Simulation summary

1. clean (0001) surface of cobalt, surface Co atom (bonded to 9 Co, and to I of the adsorbate; 0.1 Å above the adsorbate-free surface's top heavy atom; one of 3 alike) beside reacted EtI (split into C2H5 (on Co) and I (on Co)), adsorbed at a surface density of 1.19 × 10¹⁴ per cm²: PBEsol ΔSCF on r2SCAN+rVV10 geometries (remark: its lab check passed, but had no case like this; its calibration, in a metal, may not carry over; other products may be lower; about the mean of a spin-split line) EB(Co 2p3/2) (EF = 0, calibrated to one experimental line) 778.15 eV
2. gas-phase dissociative electron attachment e⁻ + Zr(OiPr)2 → Zr(OiPr) + OiPr⁻: PBE0-D3(BJ)//ωB97X-D3(BJ) (remark: not checked against measurements; a ground state's spin is unsure) thermodynamic energy threshold E_thr at 0 K 3.34 eV
3. TiSi2 [Fddd, orthorhombic], bound C–vacancy pair, with the vacancy on the Ti site,, C coordinated by 4 Si, vacancy formation energy included, C from CH4 releasing H2, removed Ti referenced to elemental Ti: r2SCAN+rVV10 on rescaled r2SCAN geometries (remark: not checked against measurements) solution energy without ZPE correction 6.85 eV, ZPE-corrected solution energy (ZPE from r2SCAN) 6.28 eV
4. the aqueous cleavage of the Zr-O bond of Zr(OH)3-OZr(OH)3 (a cluster model of ZrO2) by NH3, 3 further explicit waters, etchant at 1 mol/L, a path on which the metal first binds the new group: ωB97M-V/SMD//B3LYP-D4 (remark: this method missed its lab check; includes the metal's uptake of water; the metal may hold too few waters; forms with a further bridge, which can be much lower, were left out) ΔG of the reactant complex vs. separated reactants (25 °C) -58.1 kJ/mol, Gibbs free energy change at 25 °C from the separated reactants to transition state 1 (Zr-N bond-forming step) -44.0 kJ/mol, Gibbs free energy of the intermediate (bond intact, new non-water ligand on the metal) relative to the separated reactants at 25 °C -94.2 kJ/mol, Gibbs free energy change ΔG on going from the separated reactants to the second TS (Zr–O scission) at 25 °C -28.2 kJ/mol, ΔGPC relative to isolated reactants (T = 25 °C) -44.0 kJ/mol